Calculated properties

Calculations on tetragonal Hf2ZrSiS8 (space group P-42m) with HSE06 hybrid DFT yield a formation energy of -1.27 eV/atom.